Compound & Space group & Case & Functional & Result & measured \\
\hline
4Hb-TaS2 & P63/mmc & -2.25% biaxial strain in the (11-20) plane & HSE03 & density of states within about 0.4 eV of the Fermi level 0.445 states/eV per atom & - \\
FeSi2 & P4/mmm & -2.4% biaxial strain in the (001) plane, other dimensions held & HISS & calculated band gap 0.00 eV & unstrained FeSi2 (Cmce): band gap = 0.87 eV (direct, optical absorption) \\